Compound, Case, Method, Remark, Forward energy barrier [eV], Reverse activation energy [eV], "Reaction energy, ΔE [eV]"
Si-O• defect near the SiO2/Si(001) interface in interface model 2, "3.4 Å into the amorphous SiO2 from interface 2, total charge 0, reaction: O-H + H′2 → O-H′ + HH′", hybrid DFT (HSE06), one path at one site in one model; this method missed its lab check, 2.61, 2.64, -0.02
"C dangling bond (backed by three Si, a C adatom on the hollow site) near the interface of SiO2 on the polar faces of 4H-SiC (model 4)", "0.5 Å into the amorphous SiO2 from interface 1, the Si face, (0001), of 4H-SiC against SiO2, total charge 0, reaction: C• + H2 → C-H + H", HISS, "one path at one site in one model; the released atom ends up bonded, not free; the same calculation in HSE06 missed its lab check", 0.51, 3.05, -2.54